Simulation summary

compound  symmetry  system  method  result
Nd2S2Te  I4/mmm  -  DFT (PBEsol)  formation energy from the elements -1.61 eV per atom
Mn2CoS2O4  Cm  -1.6% uniaxial strain along [010]  HISS  theoretical band gap Eg 0.00 eV